{"formula": "bare TiN(100) against amorphous SiO2 terminated by 4.1 OH per nm²", "case": "initial uptake of bis(ethylbenzene)molybdenum after the inhibitor butanethiol (100 Pa; a layer with a one-molecule gap in each cell wherever it stays), precursor at 10 Pa", "xc": "transition-state theory on optB88-vdW//r2SCAN+rVV10 (no better than guessing on published processes)", "remark": "r2SCAN+rVV10 missed its lab check on sticking probabilities; first steps on ideal surfaces, not a film's selectivity; one patch of a glass that a learned potential made; the limits are for a further step that takes 1 s or no time; the slab has a lower form; this approach missed its lab check on selectivity; uptake on SiO2 is rough; uptake on TiN(100) is rough", "lower-bound estimate of the decadic logarithm of the uptake-rate ratio of TiN(100) to SiO2 at 150 °C": -35.5, "lower-bound estimate of the decadic logarithm of the uptake-rate ratio of TiN(100) to SiO2 at 250 °C": -27.8, "lower-bound estimate of the decadic logarithm of the uptake-rate ratio of TiN(100) to SiO2 at 350 °C": -23.3, "upper limit of log10 of the uptake rate on TiN(100) over that on SiO2 at 150 °C": -32.4, "upper limit of log10 of the uptake rate on TiN(100) over that on SiO2 at 250 °C": -23.5, "upper limit of log10 of the uptake rate on TiN(100) over that on SiO2 at 350 °C": -17.5}